DFT results

| formula | space group | case | theory | theoretical band gap Eg [eV] |
|---|---|---|---|---|
| InNa5F8 | R-3m | started as C2/m | sX-LDA | 6.74 |
| Mg5CaAs4 | P-3m1 | - | LMBJ | 1.56 |
| NiIr2 | Cmcm | - | GGA-PBEsol | 0.00 |
| FeRuSrO6 | P-31c | - | HSE06 hybrid DFT | 1.75 |
| Ag2O3 | Fdd2 | +2% biaxial strain in the (100) plane | GGA-PBEsol | 0.39 |
| W3TiHf2C2 | P3m1 | +1.5% biaxial strain in the (0001) plane | vdW-DF-cx | 0.00 |
| C7H3F2N | P21/m | at 3 GPa | PBEsol0 | 4.95 |
| Tl4Ga3InSe8 | P3m1 | +0.5% biaxial strain in the (0001) plane | HSE06+D3(BJ) | 0.40 |
| ZnCdSeTe | P4/nmm | - | HLE17 | 0.00 |
| GdPd2In3 | P6/mmm | - | WC | 0.00 |
| In2B3N4As | Imm2 | - | r2SCAN+D3(BJ) | 0.00 |
| Sn2FeBa3O9 | P-3m1 | at 10 GPa | r2SCAN meta-GGA | 0.00 |
| Hf2RuGe2 | P4/mbm | - | HSE12 | 0.00 |
| SnVTiS6 | R3 | - | rev-vdW-DF2 | 0.00 |
| Al4GaAsSb4 | Imm2 | - | r2SCAN meta-GGA | 0.94 |
| CuLi2PS4 | I-42m | - | HSE06 hybrid DFT | 2.87 |